First-principles data

- YNi4In (#216): r2SCAN+SOC density of states within about 0.4 eV of the Fermi level 0.752 states/eV per atom